First-principles data

DFT (r2SCAN) run on tetragonal ScTaO4 (I-4m2), -1.5% uniaxial strain along [100] finished: c lattice constant = 10.37 Å, density = 6.085 g/cm3, average distance from each atom to its closest neighbor = 1.988 Å, shortest Ta–neighbor distance in the first coordination shell = 1.968 Å, longest Ta bond length in the first coordination shell = 1.995 Å, strain averaged over the two transverse directions = 0.529 %
DFT-PBEsol run on tetragonal AgCuGa2Se4 (I-4), -2.25% uniaxial strain along [110] finished: c lattice constant = 11.33 Å, density = 5.729 g/cm3, average distance from each atom to its closest neighbor = 2.421 Å, shortest Ga–neighbor distance in the first coordination shell = 2.422 Å, longest Ga bond length in the first coordination shell = 2.441 Å, strain averaged over the two transverse directions = 0.738 %
DFT-PBEsol run on thiogallate-type CdAl2S4, -1% biaxial strain in the (110) plane finished: c lattice constant = 10.06 Å, density = 3.205 g/cm3, average distance from each atom to its closest neighbor = 2.296 Å, shortest Al–neighbor distance in the first coordination shell = 2.260 Å, longest Al bond length in the first coordination shell = 2.267 Å, relative change in the (110) interplanar spacing = 0.684 %; vs measured: unstrained CdAl2S4 (defect chalcopyrite, I-4): a = 5.564, c = 10.32 Å (298 K); unstrained CdAl2S4 (thiogallate, I-4): density = 3.06 g/cm³
DFT-PBEsol run on rhombohedral HfTi2Nb2N5 (R-3m), -2.4% uniaxial strain along [11-20] finished: c lattice constant = 37.99 Å, density = 8.721 g/cm3, average distance from each atom to its closest neighbor = 2.135 Å, shortest Hf–neighbor distance in the first coordination shell = 2.199 Å, longest Hf bond length in the first coordination shell = 2.214 Å, strain averaged over the two transverse directions = 0.654 %
DFT-PBEsol run on tetragonal ordered Mg0.5Zn0.5O (I41/amd), +0.5% uniaxial strain along [100] finished: c lattice constant = 8.499 Å, density = 5.281 g/cm3, average distance from each atom to its closest neighbor = 2.098 Å, shortest Zn–neighbor distance in the first coordination shell = 2.115 Å, longest Zn bond length in the first coordination shell = 2.157 Å, strain averaged over the two transverse directions = -0.154 %
DFT (LDA) run on Ni4GeSi3 (R3), +1.2% uniaxial strain along [1-100] finished: c lattice constant = 7.809 Å, density = 7.176 g/cm3, average distance from each atom to its closest neighbor = 2.347 Å, shortest Si–neighbor distance in the first coordination shell = 2.327 Å, longest Si bond length in the first coordination shell = 2.815 Å, strain averaged over the two transverse directions = -0.445 %
PBE+D3(BJ) run on ScBi2SbTe6 (R3m), +2.4% biaxial strain in the (0001) plane finished: c lattice constant = 59.19 Å, density = 6.868 g/cm3, average distance from each atom to its closest neighbor = 3.031 Å, shortest Sb–neighbor distance in the first coordination shell = 3.007 Å, longest Sb bond length in the first coordination shell = 3.198 Å, relative change in the (0001) interplanar spacing = -2.330 %
DFT-PBEsol run on tetragonal ordered InTe0.6S0.4 (I4/mmm), -4.5% uniaxial strain along [100] finished: c lattice constant = 29.87 Å, density = 6.475 g/cm3, average distance from each atom to its closest neighbor = 2.843 Å, shortest In–neighbor distance in the first coordination shell = 2.656 Å, strain averaged over the two transverse directions = 1.595 %
DFT-PBEsol run on Hg-1223 (HgBa2Ca2Cu3O8), +1.6% uniaxial strain along [100] finished: c lattice constant = 15.84 Å, density = 6.173 g/cm3, average distance from each atom to its closest neighbor = 2.095 Å, shortest Ca–neighbor distance in the first coordination shell = 2.449 Å, longest Ca bond length in the first coordination shell = 2.506 Å, strain averaged over the two transverse directions = -0.475 %; vs measured: unstrained HgBa2Ca2Cu3O8 (Hg-1223, P4/mmm): a = 3.85, c = 15.78 Å
DFT-PBE run on hexagonal TiO2 (P6222), -1% biaxial strain in the (10-10) plane finished: c lattice constant = 6.261 Å, density = 2.209 g/cm3, average distance from each atom to its closest neighbor = 1.818 Å, shortest O–neighbor distance in the first coordination shell = 1.816 Å, longest O bond length in the first coordination shell = 1.821 Å, relative change in the (10-10) interplanar spacing = 1.282 %; vs measured: unstrained TiO2 (rutile, P42/mnm): density = 4.23 g/cm³ (natural mineral)
DFT-PBEsol run on HfNbN2 (P4/mmm), -1% uniaxial strain along [100] finished: c lattice constant = 4.444 Å, density = 11.43 g/cm3, average distance from each atom to its closest neighbor = 2.213 Å, shortest Hf–neighbor distance in the first coordination shell = 2.213 Å, longest Hf bond length in the first coordination shell = 2.222 Å, strain averaged over the two transverse directions = 0.358 %
DFT-PBE run on trigonal Ga4N3P (P3m1), -1.5% biaxial strain in the (10-10) plane finished: c lattice constant = 11.04 Å, density = 5.407 g/cm3, average distance from each atom to its closest neighbor = 2.000 Å, shortest P–neighbor distance in the first coordination shell = 2.221 Å, longest P bond length in the first coordination shell = 2.351 Å, relative change in the (10-10) interplanar spacing = 0.989 %
DFT-PBE run on hexagonal VReIr6 (P-6m2), -0.75% biaxial strain in the (10-10) plane finished: c lattice constant = 4.344 Å, density = 20.39 g/cm3, average distance from each atom to its closest neighbor = 2.683 Å, shortest V–neighbor distance in the first coordination shell = 2.682 Å, longest V bond length in the first coordination shell = 2.754 Å, relative change in the (10-10) interplanar spacing = 0.502 %
DFT-PBEsol run on tetragonal NbZrCN (P4/mmm), -1.5% uniaxial strain along [100] finished: c lattice constant = 4.542 Å, density = 7.722 g/cm3, average distance from each atom to its closest neighbor = 2.231 Å, shortest Nb–neighbor distance in the first coordination shell = 2.231 Å, longest Nb bond length in the first coordination shell = 2.271 Å, strain averaged over the two transverse directions = 0.399 %
DFT (LDA) run on rhombohedral HfGeSi4N8 (R3m), -3% biaxial strain in the (10-10) plane finished: c lattice constant = 13.63 Å, density = 6.348 g/cm3, average distance from each atom to its closest neighbor = 1.821 Å, shortest Hf–neighbor distance in the first coordination shell = 2.022 Å, longest Hf bond length in the first coordination shell = 2.092 Å, relative change in the (10-10) interplanar spacing = 1.856 %
DFT-PBEsol run on rhombohedral ordered Ge0.75Si0.25O2 (R-3), +1.6% uniaxial strain along [1-100] finished: c lattice constant = 8.145 Å, density = 6.107 g/cm3, average distance from each atom to its closest neighbor = 1.859 Å, shortest Ge–neighbor distance in the first coordination shell = 1.893 Å, longest Ge bond length in the first coordination shell = 1.974 Å, strain averaged over the two transverse directions = -0.370 %